First-principles data

rev-vdW-DF2//r2SCAN+rVV10 gives Mo(CO)6 adsorbed on a full inhibitor layer of acetylacetone (enol) (bound by Hacac + NH2* → C5H7O2* + NH3; 3.4 per nm²) on a-Si3N4 surface bearing 4.3 NH2 groups and 4.3 NH groups per nm² (1.16 nm² cell) (remark: not checked against measurements; one patch of a glass that a learned potential made; the slab has a lower form) an energy change on adsorption of the intact molecule (negative if bound) of -0.42 eV.
rev-vdW-DF2//r2SCAN+rVV10 gives diethyl disulfide adsorbed on clean (0001) surface of ruthenium (1.01 nm² cell) (remark: this method missed its lab check on desorption) an energy change on adsorption of the intact molecule (negative if bound) of -0.65 eV.
rev-vdW-DF2//r2SCAN+rVV10 gives HfI4 adsorbed on a full inhibitor layer of acetic acid (bound by AcOH → C2H3O2* + ½ H2; 6.7 per nm²) on bare Cu(111) (1.48 nm² cell) (remark: not checked against measurements) an energy change on adsorption of the intact molecule (negative if bound) of -0.38 eV.
optB88-vdW//r2SCAN+rVV10 gives bis(cyclopentadienyl)dihydridomolybdenum adsorbed on a full inhibitor layer of (dimethylamino)trimethylsilane (bound by SiMe3(NMe2) + H* → SiC3H9* + C2H7N; 2.7 per nm²) on amorphous Al2O3 with 7.2×10¹⁴ OH/cm² (1.11 nm² cell) (remark: not checked against measurements; one patch of a glass that a learned potential made; the slab has a lower form) an energy change on adsorption of the intact molecule (negative if bound) of -0.86 eV.
r2SCAN+rVV10 predicts that tricarbonyl(cycloheptatriene)molybdenum adsorbed on a full inhibitor layer of butylphosphonic acid (bound by BuPO3H2 → PC4H10O3* + ½ H2; 5.6 per nm²), less one molecule per cell, on clean TiN(100) surface (1.78 nm² cell) (remark: not checked against measurements; its electronic state is in doubt) has an energy change on adsorption of the intact molecule (negative if bound) of -0.57 eV.
r2SCAN+rVV10 gives tricarbonyl(trimethylenemethane)ruthenium adsorbed on a full inhibitor layer of 3-hexyne (bound by hexyne + H* → C6H11*; 3.0 per nm²), less one molecule per cell, on hydroxylated m-ZrO2(-111) with 4.5 bridging OH/nm² (1.33 nm² cell) (remark: not checked against measurements; includes a rearrangement of the surface; the reference layer relaxed to a lower form) an energy change on adsorption of the intact molecule (negative if bound) of -0.67 eV.
rev-vdW-DF2//r2SCAN+rVV10 gives (cyclopentadienyl)tris(dimethylamido)hafnium adsorbed on a full inhibitor layer of methanesulfonic acid (bound by MeSO3H → CH3SO3* + ½ H2; 6.1 per nm²), less one molecule per cell, on clean (110) surface of tungsten (1.48 nm² cell) (remark: not checked against measurements) an energy change on adsorption of the intact molecule (negative if bound) of -0.71 eV.
HSE06-D3(BJ)//r2SCAN+rVV10 predicts that butanethiol adsorbed on dehydrated amorphous SiO2 with 1.4 free OH groups per nm² and strained, exposed Si atoms (1.45 nm² cell) (remark: not checked against measurements; one patch of a glass that a learned potential made; the slab has a lower form) has an energy change on adsorption of the intact molecule (negative if bound) of -1.27 eV.
optB88-vdW//r2SCAN+rVV10 gives (cyclopentadienyl)tris(dimethylamido)hafnium adsorbed on a full inhibitor layer of butylphosphonic acid (bound by BuPO3H2 + OH* → PC4H10O3* + H2O; 3.3 per nm²) on amorphous HfO2 with 6.7 OH per nm² (1.19 nm² cell) (remark: not checked against measurements; one patch of a glass that a learned potential made) an energy change on adsorption of the intact molecule (negative if bound) of -1.14 eV.